formula, space group, system, theory, remark, result
bare (0001) surface of α-Al2O3, -, "C atom (bonded to H and 2 C; C-C 1.39 to 1.40 Å) of intact adsorbed ZrCp(NMe2)3, adsorbed at a surface density of 0.73 × 10¹⁴ per cm²", PBEsol ΔSCF on r2SCAN+rVV10 geometries, "its lab check passed, but had no case like this; partly dissociated, with a bond stretched by over 18%; at best metastable, as a reacted form is lower", "C 1s BE (vs. E_vac of the adsorbate-free surface, one-point calibration to experiment) 289.26 eV"
amorphous InGaZnO4 (a-InGaZnO4), -, "O vacancy (charge +1; the missing O was bonded to 1 In, 1 Ga and 1 Zn; nearest metals Ga at 1.7 Å, Zn at 2.1 Å, In at 2.2 Å, Zn at 2.8 Å and Zn at 3.0 Å)", r2SCAN, not checked against measurements; a learned potential made the glass; this form is never the stable one in HSE06, "In, Ga and H hyperfine-induced ESR width (SD of the full spectrum about its centre) 74.2 mT; square root of the second central moment of the full EPR spectrum due to In, Ga and H hyperfine interactions without the nucleus contributing most 35.8 mT; participation ratio (PR) of the spin density as a fraction of a roughly 170-atom cell 0.047"
a free-standing (001) film of 12 cation layers cut from polar orthorhombic (Pca21) ZrO2, -, "polar axis c, with 2 H2O taken up on each face and 1 × (H⁺ taken off on the positive face and H⁺ added on the negative face) per 27 Å² cell", r2SCAN+rVV10, not checked against measurements, "layer-averaged cation Bader charge (cation layer 7, numbered from the positive face of the polarisation) 2.68 e; layer-averaged cation Bader charge (cation layer 8, numbered from the positive face of the polarisation) 2.68 e; layer-averaged cation Bader charge (cation layer 9, numbered from the positive face of the polarisation) 2.68 e; layer-averaged cation Bader charge (cation layer 10, numbered from the positive face of the polarisation) 2.68 e; layer-averaged cation Bader charge (cation layer 11, numbered from the positive face of the polarisation) 2.68 e; layer-averaged cation Bader charge (cation layer 12, numbered from the positive face of the polarisation) 2.69 e"
In-Zn-O in the amorphous phase (In:Zn at. ratio 1:1), -, "O atom (bonded to 3 In and 1 Zn; 3.66 Å from the defect) at an O vacancy holding two H (charge +2; as one H on metal and a hydroxyl; the missing O was bonded to 2 In and 1 Zn; nearest metals Zn at 1.9 Å, In at 2.0 Å, In at 2.3 Å, In at 3.2 Å and In at 3.4 Å)", r2SCAN, such values missed their lab check; a learned potential made the glass, electric quadrupole coupling constant C_Q of the O-17 nucleus -1.74 MHz; quadrupolar asymmetry parameter η_Q 0.29
amorphous oxide with a metal composition of In:Ga:Zn = 3:1:2, -, "In atom (bonded to 6 O; 2.59 Å from the defect) at an O vacancy holding one H (charge +1; as H on metal; the missing O was bonded to 3 In and 1 Zn; nearest metals Zn at 1.8 Å, In at 2.1 Å, In at 2.5 Å, In at 2.6 Å and Zn at 3.6 Å)", r2SCAN, "not checked against measurements; a learned potential made the glass; without the cell's charged background, about 0.2 eV higher per unit of positive charge; with the core hole its sign may differ", "In 1s XPS binding energy shift (initial-state approximation) referenced to the mean of all In sites in the defect-free film 0.06 eV; In 1s binding energy shift in the initial-state approximation, relative to the same atom without the defect 0.22 eV"
the fcc Cu(001) / hcp Ru(10-10) junction, -, "listed from the bottom up, matched at 11:6 surface cells, strained by up to 1.8%, each crystal's close-packed rows turned from the last one's by 18°", r2SCAN, an idealized interface, "Bader charge per area on the lower Cu (positive = electron loss) 0.4 e/nm²; electrons lost per unit area by the upper Ru (Bader analysis, negative if gained) -0.4 e/nm²"
NbI4, Cmc21, -, optB88-vdW//rev-vdW-DF2, not checked against measurements, Gibbs free energy of formation at 200 °C from solid Nb and I2 gas at 1 bar (harmonic approximation) -0.540 eV atom⁻¹; Gibbs free energy of formation at 300 °C from solid Nb and I2 gas at 1 bar (harmonic approximation) -0.477 eV atom⁻¹; Gibbs free energy of formation at 400 °C from solid Nb and I2 gas at 1 bar (harmonic approximation) -0.414 eV atom⁻¹
reaction MoO(OH)⁺(g) → Mo(OH)(g) + O⁺(g), -, -, ωB97M-V//ωB97X-D3(BJ), not checked against measurements, dissociation energy at 0 K 12.43 eV
gaseous TaO(NH2)2, -, name: diamidooxotantalum, ωB97X-D3(BJ), -, E_ZPE 1.449 eV; lowest harmonic vibrational frequency 47 1/cm; highest harmonic frequency ω_max 3662 1/cm
tetragonal WSi2, I4/mmm, "vacancy-mediated Si self-diffusion jump, jump vector (0, 0, 0.33) in fractional coordinates, jump length 2.58 Å", RPBE + a wind-force scattering model, the same calculation in r2SCAN missed its lab check; the scattering model may not suit this case; its sign is often wrong in transition metals, electron-wind coefficient K = Z*_wind ρ for current along the jump (negative for a push along the electron flow) 59 uOhm cm
[BiCl2(OH)(H2O)2]⁰(aq), -, "distorted square-pyramidal environment, total spin 0", ωB97M-V/SMD//B3LYP-D4 with no outer waters, -, ε_HOMO -9.778 eV; LUMO energy (may be a diffuse state) 0.563 eV; ΔG_solv (implicit solvent) -184.6 kJ mol⁻¹; molecular dipole moment 17.70 D
the reaction Mo(CO)3* → Mo(CO)2* + CO* on Mo(111), -, -, rev-vdW-DF2, -, d(Mo–C) at the transition state for the bond being cleaved 2.60 Å; modulus of the imaginary harmonic frequency of the transition structure on a rigid slab 66 1/cm; net adsorbate charge at the transition state from Bader analysis -2.52 e; ΔZPE‡ (forward) -0.09 eV
"initially adsorbate-free anatase TiO2(101) with 5.2 × 10¹⁴ O atoms/cm² replaced, 2 F for each O", -, "reaction O(surface) + 2 HF(g) → 2 F(surface) + H2O(g), A = 1.16 nm² per surface cell", rev-vdW-DF2//r2SCAN+rVV10, not checked against measurements, "coverage-averaged reaction energy, 0 → this coverage -1.30 eV; incremental reaction energy, averaged from 3.4 per nm² up to this coverage -1.29 eV"
(-111)-oriented monoclinic HfO2 after surface hydroxylation (2.3 × 10¹⁴ terminal and 2.3 × 10¹⁴ bridging OH groups/cm²), -, "N atom (bonded to 2 H and C, and to Hf of the surface; donating an H bond to O) of intact adsorbed aniline, adsorbed at a surface density of 0.76 × 10¹⁴ per cm²", r2SCAN ΔSCF on r2SCAN+rVV10 geometries, not checked against measurements, N 1s core-level shift (CLS) referenced to N bonded to 2 H and C in a free aniline molecule -0.45 eV; initial-state part of the N 1s shift (relative to N bonded to 2 H and C in gaseous aniline) 0.98 eV; final-state (screening) part of the N 1s shift (relative to N bonded to 2 H and C in gaseous aniline) -1.43 eV
"aqueous conversion of [Cu(CH4N2O)(H2O)2]⁺ (distorted T-shaped, singlet, ligand bound by 1 carbonyl O) to [Cu(CH4N2O)(H2O)3]⁺ (tetrahedral, singlet, ligand bound by 1 amide N)", -, "balanced by liquid water; ligand, in any protonation state: urea", r2SCAN-D4/SMD//B3LYP-D4 with no outer waters, not checked against measurements, ΔG° at 25 °C 15.6 kJ mol⁻¹
the reaction SiBr2Cl* → SiBrCl* + Br* on Si-terminated TiSi(210) (axes b < c < a), -, -, rev-vdW-DF2, not checked against measurements, ΔE_rxn (species adsorbed separately) -0.15 eV